Computed values

HSE06@PBE gives BaSrZr2O6 (Amm2) (+3.38% shear strain between [100] and [010]) a calculated smallest valence-to-conduction band gap at the same k-point of 5.304 eV. r²SCAN gives Ge2ZrTiO6 (Amm2) a calculated smallest valence-to-conduction band gap at the same k-point of 2.743 eV.